r2SCAN+rVV10 predicts that RhSiTe (#14) has a shear modulus of elasticity of 81 GPa and a modulus of elasticity of 201 GPa. r²SCAN gives the (221) face of LiPdAl₂ (#225) a work function of 3.8 eV.